Computed values

Task: estimate the r2SCAN+rVV10 result for Br3Cl4Cs8 (space group C2/m).
Answer: effective electron mass in the b direction 0.64 m0, a-axis electron effective mass 0.64 m0 and effective electron mass along c* 3.9 m0

Task: estimate the r2SCAN meta-GGA result for BCl14Zr6 (space group Cmce).
Answer: a-axis electron effective mass 37 m0 and effective mass of electrons along the crystallographic c axis 39 m0

Task: estimate the r2SCAN meta-GGA result for Ba2O6TaYb (space group R-3).
Answer: in-plane electron effective mass m*ab 14 m0 and effective mass of electrons along the crystallographic c axis 11 m0

Q: What does r2SCAN+U give for NaO10V4 (space group P-1)?
A: The effective electron mass at 5° to the [110] direction is 3.6 m0 and the effective electron mass at 16° to the [1−10] direction is 8.9 m0.